DFT results

Q: What does GGA-PBEsol give for a neutral Ni vacancy (next to 5 Ni and 7 Pt) in Pt7Ni5 in P2/m (24-atom cell, Pt-rich) (remark: doubtful: it relaxed to a cell whose proportions differ from the given one's by over 8%)?
A: The formation energy E_f is 1.29 eV.

Task: estimate the r²SCAN result for neutral antisite Nb on the Ta sublattice (site 3 of 3) in trigonal TiTa3Nb2C3 in P3m1 (36-atom cell, chemical potentials of the pure elements).
Answer: formation energy E_f 0.12 eV